First-principles data

Within r2SCAN meta-GGA, an H atom (neighbours Ga at 1.57 Å (which has 3 O); nearest O at 2.61 and 2.75 Å) at an O vacancy holding one H (charge -1; as H on metal; the missing O was bonded to 2 In and 1 Ga; nearest metals In at 1.9 Å, Ga at 1.9 Å, In at 2.1 Å, Zn at 3.9 Å and Zn at 3.9 Å) in a-InGaZnO4 at a low density of 5.53 g/cm³ (remark: such values missed their lab check, which had only other elements; a learned potential made the glass; metals trap two of the electrons, and in HSE06 such forms are almost never as stable as charge +1) is found to have a quadrupole coupling C_Q of ²H of 0.072 MHz and a field-gradient asymmetry η of 0.07.